{"compound": "Ga7AlS8", "space_group": "P3m1", "system": "+2% biaxial strain in the (0001) plane, other dimensions held", "method": "HSE06+D3", "calculated direct band gap [eV]": 2.381, "hole effective mass mh* harmonically averaged over directions [m_0]": 0.744, "strain energy [meV/atom]": 7.184, "avg. in-plane stress (+ = tension) [GPa]": 2.713}
{"compound": "Ta2W3Co4", "space_group": "P-3m1", "method": "BEEF-vdW", "ΔHf [eV/atom]": 0.1}
{"compound": "W2VSnS8", "space_group": "Imm2", "system": "-1.5% biaxial strain in the (010) plane", "method": "rVV10", "magnetic moment per atom [μ_B/atom]": 0.1}
{"compound": "C8H9NSe", "space_group": "P-1", "method": "r2SCAN+D3(BJ)", "calculated VBM–CBM gap [eV]": 2.3}
{"compound": "CuTi2Sb3", "space_group": "P-4m2", "method": "SCAN+rVV10", "density of states N(E) averaged over approximately EF ± 0.2 eV [states/eV per atom]": 0.733}
{"compound": "Na2SeO4", "space_group": "Cmcm", "system": "ε_[010] = +0.75%, uniaxial", "method": "DFT-PBEsol", "hole effective mass mh* harmonically averaged over directions [m_0]": 3.253, "strain energy [meV/atom]": 0.087, "uniaxial tensile stress (negative in compression) [GPa]": 0.465}
{"compound": "Mg2Pt4B", "space_group": "Cmmm", "method": "DFT-r2SCAN", "a-axis lattice constant [angstrom]": 4.171, "b lattice parameter [angstrom]": 11.90, "c-axis lattice parameter [angstrom]": 4.210, "mass per unit volume [g cm⁻³]": 13.35, "avg. NN distance rNN [angstrom]": 2.298, "d_min(B–first shell) [angstrom]": 2.086}
{"compound": "TaSiC2", "space_group": "P3m1", "system": "-0.8% biaxial strain in the (0001) plane", "method": "PET-MAD-S 1.6 (machine-learned potential)", "strain energy [meV/atom]": 1.479, "avg. in-plane stress (+ = tension) [GPa]": -2.420}